ωB97M-V/SMD//B3LYP-D4 gives the first transition state in the aqueous cleavage of the Si-O bond of Si(OH)3-OSi(OH)3 (a cluster model of SiO2) by HF with H3O⁺ (3 further explicit waters, etchant at 1 mol/L, its parts already together, associative path; at this point: Si-F forms and 2 H transfers) a Si-O Wiberg bond order (bond to the leaving group) of 0.68, an intrinsic atomic orbital charge on the central Si of 1.93 e, an intrinsic atomic orbital charge on the leaving O of -1.02 e and a Si-F Wiberg bond order (forming bond) of 0.20.
HSE gives the P<sub>N</sub> defect in β-N<sub>4</sub>Si<sub>3</sub> (on the N site with 3 Si neighbours at a mean 1.74 Å, net spin 1 μB at charge -1 and 0 μB at charge -2, in a metastable form at charge -1) (remark: one charge is never the lowest (negative U); such values missed their lab check) an emission width at 0 K (electron capture at charge -1) of 0.58 eV and an emission width at 0 K (hole capture at charge -2) of 0.52 eV.
r2SCAN+rVV10 gives an unsupported 8-cation-layer (110) slab cleaved from ferroelectric o-HfO<sub>2</sub> (Pca21) (polar axis c, bare) (remark: not checked against measurements; the k-mesh can miss a band edge) an ionisation energy (mean of both faces) of 5.85 eV, an electron affinity (mean of both faces) of 1.61 eV and a computed band gap (counting any surface states) of 4.24 eV.
HSE06 ΔSCF on r2SCAN+rVV10 geometries predicts that a C atom (in C8H25N4Sn; bonded to 3 H and N; one of 8 alike) of reacted Sn(NMe2)4 (turned into C8H25N4Sn (with H from the slab, on O)) on amorphous SiO<sub>2</sub> bearing 4.1 OH groups per square nanometer (coverage 0.69 per nm²) (remark: not checked against measurements; one small patch, and a learned potential made the glass; the surface is metastable, as it has a lower form; other products may be lower) has a core-level C 1s binding-energy shift (relative to C bonded to 3 H and N in gaseous Sn(NMe2)4) of 0.29 eV.